DFT results

crystal & space group & system & functional & remark & result \\
\hline
SnBe2SiAs4 & #82 & arsenic vacancy (VAs) & hybrid DFT (HSE06) & - & ε(+/0) − E_v 0.41 eV; E_c − ε(+/0) 0.91 eV; ε(0/−) − E_v 0.96 eV; E_c − ε(0/−) 0.35 eV \\
CrYSi2 & #63 & - & r2SCAN+SOC & - & Cr orbital magnetic moment (spin quantization axis along b) -0.009 μB; orbital moment per Cr atom (M ∥ a) -0.010 μB \\
PdIrTa & #63 & - & DFT (r2SCAN) & - & modulus of the iridium nuclear quadrupole coupling e²Qq/h 252 MHz; highest-frequency Ir NQR line 145 MHz \\
AuCo4Ti & #216 & - & DFT (r2SCAN) & - & elastic tensor component C44 71.9 GPa \\
Hg3VO2F6 & C2/m & - & r2SCAN+U+rVV10 & - & effective mass of electrons 1.20 m0 \\
Sn3Bi2Se6 & #166 & - & r2SCAN+rVV10 shifted to the HSE06 gap & - & direct optical absorption onset E_onset at 10 μm⁻¹ 1.24 eV \\
Os2NaRbO8 & #12 & - & DFT (r2SCAN) & - & V_zz at the Os nucleus 26.8 ×10²¹ V/m²; Os quadrupolar asymmetry parameter η_Q 0.11; modulus of the osmium nuclear quadrupole coupling e²Qq/h 557 MHz; highest-frequency Os NQR line 279 MHz \\
rhombohedral SnSb2Te4(0001)/rhombohedral GeSb2Te4(0001) interface & - & - & r2SCAN+rVV10 with HSE06 band edges & this method missed its lab check & band offset VBM(SnSb2Te4) − VBM(GeSb2Te4) -0.10 eV; band offset CBM(SnSb2Te4) − CBM(GeSb2Te4) -0.03 eV \\